Compound  System  Method  Remark  BE(Ge 3d5/2) relative to E_vac of the surface prior to adsorption (single-line experimental calibration) [eV]  Ge 3d5/2 chemical shift referenced to the substrate's own Ge 3d5/2 line [eV]
bare Ge(100), with buckled dimers (p(2×2))  surface Ge atom (bonded to 3 Ge, and to Pt of the adsorbate; 0.2 Å below the adsorbate-free surface's top heavy atom; one of 2 alike) beside intact adsorbed Pt(MeCp)Me3, coverage 0.78 per nm²  PBEsol ΔSCF on r2SCAN+rVV10 geometries  its lab check passed, but had no case like this; partly dissociated, with a bond stretched by over 18%; a 3p hole stands in for the 3d one; at best metastable, as a reacted form is lower  33.31  -0.51
H-terminated Si0.5Ge0.5(100)-(2×1) (one H per dimer atom)  surface Ge atom (bonded to H and 2 Ge, and to Zn of the adsorbate; 0.1 Å above the adsorbate-free surface's top heavy atom) beside reacted ZnMe2 (split into CH3Zn (on Ge) and CH3 (on Si)), adsorption density 0.82 nm⁻²  HSE06 ΔSCF on r2SCAN+rVV10 geometries  its lab check passed, but had no case like this; one random arrangement of the alloy; a 3p hole stands in for the 3d one; other products may be lower  33.69  0.00